PBEsol+DMFT run on chromium sulfur bromide in C2/m finished: largest lasting magnetic moment of any d shell in the paramagnetic regime = 3.142 Bohr magnetons, highest instantaneous on-site magnetic moment of the d electrons = 3.348 Bohr magnetons
hybrid DFT (HSE06) run on WAs2 in C2/m finished: calculated band gap = 0.00 eV
r2SCAN+rVV10 run on CH8N4O4S in P-1, P = 1.5 GPa finished: electron band mass = 4.44 m0
DFT-PBEsol run on ScBiSe3 in P-1 finished: calculated smallest direct gap = 1.217 eV
PET-OMat-S (machine-learned potential) run on Co3Ge4RuY2 in P-4m2 finished: V/N = 16.5 Å^3/atom
DFT-PBEsol run on InLu5Ru4 in P4/mmm (remark: without LO-TO splitting) finished: maximum zone-center phonon frequency (no LO-TO splitting) = 168 1/cm
AM05 run on SrSi4O9 in C2 finished: electron band mass = 0.55 m0
rev-vdW-DF2 run on BiLiO2 in P4/nmm finished: hole effective mass (harmonic mean over directions) = 0.281 m0, median photon energy of the optical transitions = 3.475 eV
optPBE-vdW run on NbTa2Te4 in Pm finished: V/N = 26.6 Å^3/atom
HISS run on CaGePd2Si in P4/nmm finished: calculated band gap = 0.00 eV
DFT (r2SCAN) run on O8TaTi3 in R-3 finished: C13 = 197.6 GPa, C33 = 335.5 GPa, C44 = 94.43 GPa, highest spin magnetic moment among all atomic sites = 0.274 Bohr magnetons, VRH Poisson's ratio = 0.346, isotropic aggregate V_P = 7.757 km/s
DFT (r2SCAN) run on SrAuAl in Pnma finished: V/N = 23.6 Å^3/atom
SOGGA11 run on AgBa2LiP2 in P-6m2 finished: V/N = 26.5 Å^3/atom
SevenNet-l3i5 (machine-learned potential) run on FeMnNi9Pt in P4mm, ε_biax = -3.6% in the (001) plane, all other strains zero finished: strain energy E_s = 43.60 meV per atom, mean in-plane stress σ_∥ (positive = tensile) = -18.73 GPa
MACE-MPA-0 (machine-learned potential) run on Pb3Sn2CdTe6 in C2/m finished: V/N = 33.4 Å^3/atom
MS1 run on Al2CrFe5 in I4/mmm, -2.4% uniaxial strain parallel to [001] finished: total magnetic moment per atom = 0.54 μB/atom
DFT (r2SCAN) run on As8Mo3Ti in Pm finished: formation enthalpy = -0.21 eV per atom
hybrid DFT (HSE06) run on Ru3Ni7 in C2/m, on the lattice of Fe3Ni7 finished: calculated band gap = 0.00 eV
DFT (LDA) run on HfPd2NiGe2 in P-4m2 finished: calculated band gap = 0.00 eV
DFT (r2SCAN) run on BaO5SnZr in C2/c finished: calculated band gap = 3.10 eV
DFT-PBEsol run on ordered W0.75Mo0.25O3 in Pmm2 (remark: without LO-TO splitting) finished: maximum zone-center phonon frequency (no LO-TO splitting) = 1027 1/cm
DFT (LDA) run on ordered MgSe0.125Te0.875 in Pmm2 finished: V/N = 32.1 Å^3/atom
hybrid DFT (HSE06) run on MgPb3Se3Te in Pmm2 finished: absorption edge at α = 10 μm⁻¹ = 1.813 eV, spectral reflectance at 589 nm = 45.35 %, real refractive index (589 nm) = 4.896, extinction coefficient k at 589 nm = 1.037, real refractive index (193 nm) = 1.203, extinction coefficient k at 193 nm = 1.620
hybrid DFT (HSE06) run on tetragonal CuO2Sr, +1.5% uniaxial strain parallel to [001] finished: average DOS within approximately ±0.2 eV of the Fermi level = 0.139 states/eV per atom, strain energy E_s = 1.567 meV per atom, applied uniaxial stress (σ > 0 for tension) = 2.481 GPa